## Si(111), with one H on each top Si atom, etch step (*Si)2Si(OH)2 + HF(g) → (*Si)SiF(OH)2 + *SiH (HF breaking the Si-Si back bond; once the site has reacted with 1 H2O), 1.15 nm² cell
r²SCAN+rVV10 results
silicon-fluorine distance in the transition-state geometry, for the bond that forms: 1.97 Å
silicon-hydrogen distance in the transition-state geometry, for the bond that forms: 1.83 Å
interatomic F-H distance in the activated complex (bond cleaved by the reaction): 1.12 Å
r‡(Si-Si), bond cleaved in the reaction: 2.79 Å
ω_imag at the TS, lower bound on its absolute value: 696 cm⁻¹

## α-cristobalite SiO2(101) with 4.9 single silanols per nm², etch step (*CH2)(*O)2SiF + HF(g) + H2O(g) → (*CH2)(*O)SiF2 + *OH + H2O(g) (HF breaking the Si-O back bond, with H2O as the proton's relay; CH2 in place of one of the site's O neighbours), 1.63 nm² cell
r²SCAN+rVV10 results
Si-F distance at the transition state (a bond that the reaction forms): 1.76 Å
O-H distance at the transition state (a bond that the reaction forms, shorter of two): 1.01 Å
O-H distance at the transition state (a bond that the reaction forms, longer of two): 1.76 Å
fluorine–hydrogen separation in the transition state for the bond that breaks: 1.54 Å
oxygen–hydrogen separation in the transition state for the bond that breaks: 1.01 Å
silicon–oxygen separation in the transition state for the bond that breaks: 1.77 Å

## amorphous Si3N4 surface with 4.3 F/nm² and 4.3 NH/nm², etch step (*N)2SiF2 + CF4(g) → (*N)SiF3 + *N(CF3) (CF4 breaking the Si-N back bond; once the site has reacted with 1 HF), at the Si that starts bonded to F at 1.58, F at 1.58, N at 1.72 and N at 1.74 Å, whose 1.72 Å bond breaks, 1.16 nm² cell
r²SCAN+rVV10 results
remark: one patch of a glass that a learned potential made; one site of one small amorphous model; the surface is metastable, as it has a lower form
Si-F distance at the transition state (a bond that the reaction forms): 1.77 Å
N-C distance at the transition state (a bond that the reaction forms): 2.29 Å
fluorine–carbon separation in the transition state for the bond that breaks: 1.99 Å
silicon–nitrogen separation in the transition state for the bond that breaks: 1.85 Å
lower bound on the wavenumber of the unstable (imaginary) mode at the TS: 293 cm⁻¹